{"formula": "rutile GeO₂", "case": "Ge-site W (WGe), charge +1, spin 1/2, about D2h symmetry, nucleus: O with 3 Ge at 1.87 to 1.92 Å, 3.46 Å from the atom with the most spin, mean of 4 alike", "xc": "HSE06", "smallest-magnitude principal value of the ¹⁷O hyperfine tensor [MHz]": -4.58, "principal component of A(¹⁷O) with the second-largest magnitude [MHz]": -5.01, "principal component of A(¹⁷O) with the largest absolute value [MHz]": -7.83, "core spin-polarisation contribution to A_iso(¹⁷O) [MHz]": 0.69}
{"formula": "O-enriched TiN(001)/monoclinic ZrO₂(010)/TiN(001) heterostructure (O excess of 5.5 nm⁻²)", "case": "added O atom (bonded to 5 Ti at 2.07 to 2.31 Å; in the electrode's outer plane) at O on N's site (in the electrode's outer plane) in a stack", "xc": "r2SCAN ΔSCF", "remark": "atoms' shifts narrowly missed their lab check; one small model of the interface; the shift's zero is unsure by a few tenths of an eV", "ΔBE(O 1s) vs. the defect-free m-ZrO₂(010) mean at 3–5.5 Å from the metal [eV]": 0.01}
{"formula": "MgO", "sg": "Fm-3m, No. 225", "case": "vacancy–Na complex (VMg–NaMg), charge -1, spin 1, about C2v symmetry, nucleus: Mg with 6 O at 2.04 to 2.15 Å, 2.15 Å from the atom with the most spin, mean of 4 alike", "xc": "PBEsol on HSE06 geometries", "²⁵Mg quadrupolar coupling constant CQ [MHz]": 2.43, "spin density integrated over the atom's Voronoi cell [electrons]": -0.004}
{"formula": "reaction 5 Mo((CH3)3CN)2(N(CH3)2)2(g) + 3/2 Si2H6(g) → Mo5Si3(s) + 10 CH3C(CH2)CH3(g) + 20 HCN(g) + 59/2 H2(g)", "xc": "optB88-vdW//rev-vdW-DF2", "remark": "this method missed its lab check, putting depositions too far uphill", "ΔE_elec of reaction [eV]": 40.81, "reaction free energy ΔG(T = 200 °C, pi = 1 bar for each gas) [eV]": -2.28, "reaction free energy ΔG(T = 300 °C, pi = 1 bar for each gas) [eV]": -9.69, "reaction free energy ΔG(T = 400 °C, pi = 1 bar for each gas) [eV]": -17.15}
{"formula": "initially clean Mo(110) surface with H at a coverage of 21.5 × 10¹⁴ cm⁻²", "case": "recoil ejection of Mo from the surface, outward normal kick, Mo site with 10 Mo-Mo and 4 Mo-H bonds to the surface, 1.17 Å down from the uppermost atom, 0.84 nm² surface cell at 0 K", "xc": "RPBE on r2SCAN geometries", "remark": "the same calculation in r2SCAN missed its lab check on differences between elements' cohesive energies", "unrelaxed removal energy of neutral Mo (all atoms fixed) [eV]": 8.88}
{"formula": "α-cristobalite SiO₂(101) at a hydroxyl coverage of 4.9 nm⁻² (one OH per silanol Si)", "case": "reaction O-SiH(NMe2)(OH)* + H2O → O-SiH(OH)2* + HNMe2 (co-reactant's ligand exchange; following O-H* + SiH(NMe2)3 → O-SiH(NMe2)2* + HNMe2 and then O-SiH(NMe2)2* + H2O → O-SiH(NMe2)(OH)* + HNMe2; the grafted Si is bonded to one O of the surface), cell area 1.63 nm²", "xc": "HSE06-D3(BJ)//r2SCAN+rVV10 with a ωB97M-V cluster correction", "remark": "r2SCAN+rVV10 missed its lab check on barriers; a higher saddle may lie on the way; the by-product is still bonded", "back-reaction barrier from the surface-bound products [eV]": 0.27}
{"formula": "indium zinc oxide (amorphous, 2 In per 1 Zn)", "case": "In atom (bonded to 5 O; 3.50 Å from the defect) at an O vacancy holding two H (charge 0; as two H on metals; the missing O was bonded to 4 In; nearest metals In at 2.1 Å, In at 2.3 Å, In at 2.4 Å, In at 2.8 Å and Zn at 3.7 Å)", "xc": "r²SCAN", "remark": "such values missed their lab check, which had only other elements; a learned potential made the glass", "C_Q(¹¹⁵In) [MHz]": 141, "asymmetry parameter of the nuclear quadrupole interaction": 0.80}
{"formula": "non-crystalline InGaZnO₄ carrying 6.9 OH per nm² of surface", "case": "Cl atom (in Cl2Zr; bonded to Zr) of the adsorbed product of the step O-H* + O-ZrCl3* → (O)2ZrCl2* + HCl (earlier: ZrCl4 binds at O-H and loses Cl as HCl), adsorbate coverage of 0.86 per nm²", "xc": "HSE06 ΔSCF on r2SCAN+rVV10 geometries", "remark": "not checked against measurements; one small patch, and a learned potential made the glass; the surface is metastable, as it has a lower form; the product may have lower forms", "Cl 2p3/2 binding energy shift relative to Cl bonded to Zr in gas-phase ZrCl₄ [eV]": -3.34}
{"formula": "alpha-Al2O3", "sg": "R-3c", "case": "Os on Al's site, charge 0, spin 1/2, about C3 symmetry, nucleus: Al with 6 O at 1.85 to 1.99 Å, 3.55 Å from the atom with the most spin, mean of 3 alike", "xc": "DD-PBE0 on HSE06 geometries", "aluminum-27 nuclear quadrupole coupling eQV_zz/h [MHz]": -3.64, "spin density integrated over the atom's Voronoi cell [electrons]": 0.001}
{"formula": "bare Si(100), with buckled dimers (p(2×2))", "case": "N atom (in C2H6N; bonded to 2 C, and to Si of the surface) of the adsorbed product of the step Ti(NMe2)4 → Ti(NMe2)3* + NMe2*, coverage 0.85 per nm²", "xc": "HSE06 ΔSCF on r2SCAN+rVV10 geometries", "remark": "not checked against measurements; the product may have lower forms", "N 1s core-electron binding energy shift ΔCEBE relative to N with 2 C and Ti as bonded neighbours in Ti(NMe2)4 vapour [eV]": 0.41}
{"formula": "Si dangling bond backed by two Si and one Ge near the SiO₂/Si₀.₇₅Ge₀.₂₅(110) interface, with the Si₀.₇₅Ge₀.₂₅ strained to Si", "case": "0.8 Å into the Si0.75Ge0.25 from interface 2, total charge +1, reaction: Si-H + H on an anion → bare Si + H2", "xc": "HSE06", "remark": "one path at one site in one model; the H2 is bound to the site; the reactants have a lower arrangement; this method missed its lab check", "EIS relative to isolated DB⁰ + H₂(g) + h⁺ at the Si₀.₇₅Ge₀.₂₅ VBM [eV]": -0.22}
{"formula": "hydroxylated (0001) surface of wurtzite ZnO with 5.6 bridging OH groups per nm²", "case": "surface Zn atom (bonded to 3 O, and to N of the adsorbate; 1.1 Å below the adsorbate-free surface's top heavy atom) beside the adsorbed product of the step O-In(NMe2)2* + H2O → O-In(NMe2)(OH)* + HNMe2 (earlier: In(NMe2)3 monomer binds at O-H and loses NMe2 as HNMe2), adsorbate coverage of 0.92 per nm²", "xc": "r2SCAN ΔSCF on r2SCAN+rVV10 geometries", "remark": "its lab check passed, but had no case like this; the slab has an unscreened polarization field; the slab's own field lowers the top's lines by roughly 0.2 eV against the substrate's; its calibration, in a metal, may not carry over; the product may have lower forms", "EB(Zn 2p3/2) (adsorbate-free surface E_vac = 0, calibrated to one experimental line) [eV]": 1024.31}
{"formula": "Ir(PF₃)₄* on O-precovered Ir(111), 5.0 O nm⁻²", "case": "supercell area of 1.61 nm²", "xc": "rev-vdW-DF2", "remark": "a pose with a barely broken bond is lower; an adsorbed state may be short-lived", "q_ads (Bader) [e]": -0.20, "change in surface work function after adsorption [eV]": -0.05, "largest harmonic frequency of the adsorbed species [1/cm]": 876}
{"formula": "C", "sg": "Fd-3m", "case": "Pt on C's site, net spin 0 μB at charge 0 and 1 μB at charge -1, in a metastable form at charge -1", "xc": "HSE06", "remark": "the spin is unsure", "configuration coordinate displacement ΔQ for the 0/-1 transition [amu^½ Å]": 0.95, "maximum atomic displacement between charge states 0 and -1 [Å]": 0.07}
{"formula": "bare monoclinic ZrO2(001)", "case": "C atom (in C3H9Si; bonded to 3 H and Si; one of 3 alike) of reacted SiMe3Cl (split into C3H9Si (on O) and Cl (on Zr)), coverage 0.93 per nm²", "xc": "r2SCAN on r2SCAN+rVV10 geometries", "remark": "the surface is metastable, as it has a lower form; other products may be lower", "initial-state Bader charge of C (no core hole) [e]": -0.70, "Bader charge of C with the core hole (hole charge included) [e]": -1.43, "Bader electrons gained by the adsorbate upon core-hole creation (overestimates the charge transfer)": 0.11, "CLS_max − CLS_min for C 1s over like atoms (initial state) [eV]": 0.23}
{"formula": "alpha-As₂Se₃", "case": "As-site Ba (BaAs), 4e site, 3-fold Se coordination, ⟨d⟩ = 2.42 Å", "xc": "r2SCAN+rVV10 with HSE06 band edges", "remark": "such peaks were too low in GaN; this method missed its lab check on levels", "PL peak position for radiative electron capture by the 0 charge state [eV]": 0.69}